First-principles data

According to LAK on r2SCAN geometries, an O atom (neighbours Ga at 1.84 Å (which has 4 O), In at 2.23 Å (4 O), Zn at 2.35 Å (5 O), In at 2.40 Å (6 O); 5.22 Å from the defect) at an O vacancy holding one H (charge 0; as H on metal; the missing O was bonded to 3 In; nearest metals In at 2.0 Å, In at 2.2 Å, In at 2.3 Å, Zn at 3.1 Å and In at 3.1 Å) in a-InGaZnO4 (remark: not checked against measurements; a learned potential made the glass; the structure isn't a minimum in HSE06; it may ionize in a larger cell; this form is never the stable one in HSE06) has a ¹⁷O Fermi contact term of -39.0 MHz, a principal value of A(¹⁷O) with the smallest magnitude of -31.4 MHz, a ¹⁷O hyperfine principal value (intermediate in magnitude) of -31.4 MHz and a ¹⁷O hyperfine principal value (largest in magnitude) of -54.3 MHz.